DFT results

We ran r2SCAN on ScZrMn3Co (P63mc) and found that its energy of formation is -0.2 eV/atom.